DFT results

Na3PO4 in Cmcm / r2SCAN+rVV10 / static relative permittivity 4.4